First-principles data

[LDA] ordered In0.6Ga0.4P in I-4m2, no. 119, (100) slab, t_film = 6.0 Å: valence band maximum below the vacuum level = 5.3 eV
[SG4] CeBaN2 in P63/mmc, no. 194, (11-20) slab, t_film = 9.1 Å: valence band maximum below the vacuum level = 1.6 eV